First-principles data

Co2 Mn1 Rh5 [I4/mmm, #139] / r2SCAN (remark: doubtful) / mean atomic volume: 13.2 Å^3/atom
C3 Ge2 S3 Si1 Zn3 [P31m, #157], P31m ordering, 67% unlike pairs / PBEsol / theoretical electronic band gap: 1.36 eV